DFT results

BaIn₂Te₃Se (space group C2) | PBEsol | static permittivity: 14
rhenium gallium silicide ReGaSi (space group P4/nmm) | HSE06 | calculated band gap: 0.8 eV